Computed values

Within TASK, Ga_Hf point defect close to the interface of amorphous HfO<sub>2</sub> on amorphous InGa<sub>3</sub>Zn<sub>2</sub>O<sub>8</sub> (d = 6.1 Å from interface 1 into a-HfO<sub>2</sub>, local coordination 7 × O) (remark: one site in one model; the glass itself may hold the carrier; includes a wider rearrangement of the stack; involves a charge at which the stack's own anions bond to each other; the same calculation in HSE06 missed its lab check) is found to have a (+2/+1) charge transition level above the VBM of amorphous InGa<sub>3</sub>Zn<sub>2</sub>O<sub>8</sub> of 0.61 eV and a (+1/-1) charge transition level above the VBM of amorphous InGa<sub>3</sub>Zn<sub>2</sub>O<sub>8</sub> of 0.76 eV.
Within HSE06 on r²SCAN geometries, an In atom (bonded to 6 O; 2.93 Å from the defect) at an O vacancy holding two H (charge 0; as two H on metals; the missing O was bonded to 2 In and 1 Ga; nearest metals In at 1.8 Å, Ga at 2.0 Å, In at 2.9 Å, Zn at 3.1 Å and In at 3.3 Å) in amorphous multicomponent oxide with In, Ga and Zn cations in a mole ratio of 3:1:1 (remark: such values missed their lab check, which had only other elements; a learned potential made the glass; includes a lasting rearrangement of the glass) is found to have a ¹¹⁵In C_Q of 164 MHz.
Within TASK, In_Hf point defect close to the interface of amorphous HfO<sub>2</sub> on amorphous In<sub>2</sub>O<sub>3</sub> (d = 5.4 Å from interface 1 into a-HfO<sub>2</sub>, local coordination 7 × O) (remark: one site in one model; includes a wider rearrangement of the stack; involves a charge at which the stack's own anions bond to each other; the same calculation in HSE06 missed its lab check) is found to have a (+1/-1) charge transition level above the VBM of amorphous In<sub>2</sub>O<sub>3</sub> of 0.34 eV.
Within r²SCAN+rVV10//rev-vdW-DF2, the H adatom on Si-terminated tetragonal WSi<sub>2</sub>(112) at an initial Cl coverage of 9.6 nm⁻² (in-plane cell area 1.24 nm²) (remark: the same calculation in rev-vdW-DF2 missed its lab check on clean surfaces; the surface itself rearranges; the layer rearranges into a lower form than its reference; the search may have missed a lower arrangement of the layer; may include a further rebuilding of the surface) is found to have a formation energy with H<sub>2</sub>(g) as the reference state of -0.20 eV and an E<sub>ads</sub> − E<sub>ads</sub>(clean surface), positive if weaker of 0.49 eV.
monolayer SnSe (SnS type) (at +1% biaxial strain, in a form that is relaxed from a start with the two planes slid opposite ways, and the metals close together between the chalcogens, on the polar form's lattice) was studied in r²SCAN+rVV10 (remark: not checked against measurements), where its energy difference ΔE relative to the polar phase equals 212.13 meV per 4-atom cell.
Within PBE0-D3(BJ)/SMD//B3LYP-D4, the aqueous cleavage of the Si-N bond of Si(NHSiH3)(NH2)2-NHSiH3 (a cluster model of silicon nitride) by water (3 further explicit waters, in pure water, associative path) (remark: this method missed its lab check) is found to have a ΔG(separated reactants → adduct Int4) at 25 °C of 11.2 kJ/mol and a relative free energy ΔG of the adduct IM5 at 25 °C (separated reactants taken as zero) of 14.0 kJ/mol.
The C<sub>O</sub>-Nb<sub>Zr</sub> complex in baddeleyite (zirconium(IV) oxide) (charge 0, spin 1/2, on the O site with 4 Zr at a mean 2.21 Å, about C1 symmetry, nucleus: O with 3 Zr at 2.15 to 2.27 Å and 1 Nb at 2.23 Å, 2.54 Å from the atom with the most spin) was studied in DFT-HSE06 (remark: this charge is never the stable one), where its N<sub>p</sub>↑ − N<sub>p</sub>↓ in the atom's PAW sphere equals 0.050 electrons.
Within LAK on r²SCAN geometries, an O atom (bonded to 2 Ga and 1 Zn at 1.82 to 1.93 Å) in a-GaZnO (Ga:Zn = 2:1) (melt-quench model no. 6, without defects) (remark: such values missed their lab check; a learned potential made the glass) is found to have a nuclear quadrupole coupling constant C_Q of ¹⁷O of 3.33 MHz.
Si–Si bond cleavage in the silicon cluster model SiH(OH)<sub>2</sub>-SiH<sub>3</sub> by OH⁻ in the presence of N(CH<sub>3</sub>)<sub>4</sub>⁺ in aqueous solution (associative route in 1 M pre-associated etchant with 3 extra explicit solvent waters) was studied in ωB97M-V/SMD//B3LYP-D4 (remark: this method missed its lab check), where its electronic energy of the reactant complex relative to the isolated reactants equals -83.3 kJ/mol, its ΔE<sub>el</sub> (separated reactants → INT1 adduct) equals -70.2 kJ/mol, its second-transition-state electronic energy ΔE measured from the isolated reactants (Si–Si bond scission) equals -66.3 kJ/mol, its INT2 electronic energy relative to infinitely separated reactants (bond broken, new substituent on the central atom) equals -99.7 kJ/mol, its electronic energy change from the separated reactants to transition state 3 (hydrogen transfer) equals -83.4 kJ/mol and its electronic energy of the exit-channel complex relative to the separated-reactant asymptote equals -188.1 kJ/mol.
the gas-phase dissociative ionization e⁻ + SiCl3(hfac) → SiCl2(hfac)⁺ + Cl + 2 e⁻ (hfac: hexafluoroacetylacetonato) was studied in ωB97M-V//ωB97X-D3(BJ) (remark: not checked against measurements), where its thermochemical onset at 0 K equals 10.13 eV.
Mn substituting for Cu at the coincidence interface of Al-terminated θ-CuAl2(001) with Ta-terminated WC-type TaN(0001) (one solute atom per 1.08 nm², matched at 3:15 surface cells, rotated by 15°, TaN strained by 0.1% and -3.7%) was studied in RPBE (remark: the same calculation in r2SCAN missed its lab check; an idealized interface, with no sites tried inside the TaN; may depend strongly on the coverage; the conductor would break within itself first; the fracture surfaces are metastable), where its Rice-Wang ΔW<sub>sep</sub> per solute, solute retained on the cleaved CuAl<sub>2</sub> surface (< 0 embrittling) equals -0.31 eV.
Within rev-vdW-DF2, the band of the symmetric C-H stretch of CH3 bonded to N (2 modes per cell) at the reacting site after the step SiMe2(NMe2)2 → SiMe2(NMe2)* + NMe2* on clean (0001) face of α-phase Al<sub>2</sub>O<sub>3</sub> (in-plane cell area of 1.4 nm²) (remark: not checked against measurements; other bonds also changed, which the equation doesn't show; the product may have lower forms) is found to have an infrared intensity per cell for polarization perpendicular to the surface of 18 km/mol.
Within DFT-HSE06, interstitial H near the interfaces of the HfO<sub>2</sub>/SiO<sub>2</sub>/Si(110) structure (3.4 Å deep in the Si from interface 1, upper Si(110) surface facing SiO<sub>2</sub>, bonds to 2 Si at charge +1 vs. 1 Si at charge -1) (remark: one site in one model; its depth differs with its charge; this method missed its lab check) is found to have a U_eff (q = 0) of -0.07 eV.
B<sub>N</sub> in boron nitride (F-43m) (defect charge +3, electron spin 1/2, point symmetry ~C1) was studied in DFT-HSE06 (remark: this charge is never the stable one), where its sum of B atomic spin populations equals 0.74 electrons and its sum of N atomic spin populations equals 0.26 electrons.
The Be<sub>Ga</sub>-Mn<sub>Ga</sub> complex in wurtzite gallium mononitride (P6<sub>3</sub>mc) (charge +1, Cs symmetry, local vibrational mode: the 2nd highest of 3 found about its light atoms, in a phonon gap) was studied in PBEsol at r²SCAN's lattice (remark: its lab check passed, but had no case like this), where its harmonic vibrational frequency equals 448 cm⁻¹.
the reaction RuCl(CO)2* → Ru(CO)2* + Cl* on Al/Ru-terminated RuAl(110) was studied in harmonic transition-state theory on RPBE//rev-vdW-DF2, where its log10 of the rate constant of the forward reaction in s⁻¹ at 200 °C equals 7.3, its log10 of the rate constant of the forward reaction in s⁻¹ at 300 °C equals 8.1, its log10 of the rate constant of the forward reaction in s⁻¹ at 400 °C equals 8.8 and its log₁₀(k_−1/s⁻¹), reverse step, per site with θ = 1 for each reacting adsorbate, T = 300 °C equals 9.3.
Within HSE06-D3(BJ)//r²SCAN+rVV10, the etch step (*Si)SiBr3 + HF(g) → *SiH + SiBr3F(g) (HF breaking the last Si-Si back bond; once the site has reacted with 2 Br2) on (2×1)-reconstructed Si(100) surface with each dimer atom capped by a single Br (simulation cell of 1.18 nm²) (remark: includes the strain of a crowded layer; its k-points omit Γ, so the gap may be too wide) is found to have a computed E<sub>g</sub> of the thin slab before reaction, surface states included of 2.05 eV, an E<sub>HOMO</sub> (slab, before reaction, vs. vacuum) of -6.45 eV and a vacuum-referenced lowest unoccupied eigenvalue of the slab prior to the step of -4.41 eV.
Within DFT-r2SCAN, Ge migration by the vacancy mechanism in MoN (Pnma) (on Mo's site, paired with a vacancy of Mo, axes b < c < a, rich limits set by the pure elements or spontaneous vacancies, ignoring other compounds) (remark: this method missed its lab check; the perfect host can distort, which makes this less sure; a structure wasn't relaxed in its final electronic state; diffusion in real samples may be far faster) is found to have a diffusion activation energy at the equilibrium vacancy concentration under Mo-rich conditions of 2.71 eV and a diffusion activation energy at the equilibrium vacancy concentration under N-rich conditions of 1.69 eV.
Within r²SCAN on HSE06 geometries, Os<sub>Ti</sub> in rutile titanium(IV) oxide (P4<sub>2</sub>/mnm) (charge -1, spin 1/2, about C2h symmetry, nucleus: Ti with 6 O at 1.87 to 2.05 Å, 2.84 Å from the atom with the most spin, mean of 2 alike) (remark: not checked against measurements) is found to have a ⁴⁷Ti QCC of 11.7 MHz.
A Ga atom (bonded to 5 O at 1.87 to 2.01 Å) in amorphous multicomponent oxide with In, Ga and Zn cations in a mole ratio of 3:2:1 (melt-quench model no. 8, without defects) was studied in r²SCAN with semicore states (remark: such values missed their lab check; a learned potential made the glass), where its gallium-71 quadrupolar coupling C_Q equals -8.2 MHz.
Within PBEsol + Landauer transport, substitutional Mg on the Sc sublattice at the Σ11 (113)[1-10] symmetric tilt boundary in L12 Al<sub>3</sub>Sc (0.9 at/nm² of solute) (remark: the same calculation in r2SCAN missed its lab check on pure metals' clean boundaries; may not be converged) is found to have an impurity-induced excess boundary resistance (resistance × area) of -0.080 fΩ m², an area-specific resistance of 1.64 fΩ m², an electron reflection coefficient R (mean) of 48.5 % and an area-normalized Landauer conductance of 0.2961 ×10¹⁵ S/m².
Within DD-PBE0 on HSE06 geometries, Pd<sub>Si</sub> in β-trisilicon tetranitride (charge 0, spin 1, about C1 symmetry, nucleus: N with 2 Si at 1.68 to 1.69 Å and 1 Pd at 2.05 Å, 2.05 Å from the atom with the most spin) (remark: the ground state is unsure) is found to have an isotropic ¹⁴N hfcc of 21.6 MHz, an axial part b of the ¹⁴N hyperfine interaction (A∥ = a<sub>iso</sub> + 2b) of 6.81 MHz, a ¹⁴N nuclear quadrupole coupling constant of -2.56 MHz and a site spin magnetisation (Voronoi-cell integration) of 0.309 electrons.
Within DLPNO-CCSD(T)/CBS//B3LYP-D4 plus ωB97M-V/SMD solvation, the aqueous cleavage of the Si-C bond of SiF3-C≡CH (a cluster model of a low-k film, as made or after a plasma) by OH⁻ (microsolvated by 3 extra waters, 1 mol/L etchant, associative route, not the most favorable path found) (remark: this method missed its lab check; rough, as a constrained structure stands in for a saddle) is found to have a Gibbs free energy barrier at 25 °C (largest rise from the reactants or any preceding minimum) of 86.0 kJ/mol.
the aqueous cleavage of the Si-Si bond of Si(OH)-Si at a corner of a ten-atom cage cut from silicon and capped with H, as on a (111) face (a cluster model of silicon) by water (helped by NH3) (direct reaction in 1 M etchant without forming an adduct, 3 extra explicit solvent waters) was studied in r²SCAN-D4/SMD//B3LYP-D4 (remark: this method missed its lab check), where its free energy of the pre-reaction complex with respect to the isolated reactants at 25 °C equals 3.1 kJ/mol, its Gibbs free energy of TS1 (Si–O formation, Si–Si cleavage and H transfer) relative to the separated reactants at 25 °C equals 50.3 kJ/mol, its Gibbs free energy of the intermediate (bond cleaved, new group on the central atom) relative to the separated reactants at 25 °C equals 42.9 kJ/mol, its Gibbs free energy change from the isolated reactants to the second transition state (hydrogen transfer) at 25 °C equals 36.8 kJ/mol and its Gibbs energy ΔG of the post-reactive complex relative to the reactants at infinite separation (25 °C) equals -55.4 kJ/mol.